Formula & Method & Remark & Adatom hop rate per path along the easy diffusion direction at 25 °C [s⁻¹] & Adatom hop rate per path along the easy diffusion direction at 100 °C [s⁻¹] & Adatom hop rate per path along the easy diffusion direction at 250 °C [s⁻¹] & Adatom hop rate per path along the easy diffusion direction at 400 °C [s⁻¹] \\
\hline
P adatom on Mo(110) & transition-state theory on RPBE with r²SCAN+rVV10's prefactor & the same calculation in r2SCAN+rVV10 missed its lab check on barriers & 0.32 & 140 & 140000 & 6.3e+06 \\
single Ru adatom on Ru(0001) at +1.5% biaxial strain & transition-state theory on r²SCAN+rVV10 & not checked against measurements & 4200 & 270000 & 3e+07 & 4.1e+08 \\
isolated Cu adatom on Cu(100) with in-surface W at a concentration of 1/4 ML & transition-state theory on r²SCAN+rVV10 with PBEsol's prefactor & not checked against measurements; the added element's arrangement is assumed & 4800 & 290000 & 3.2e+07 & 4.3e+08 \\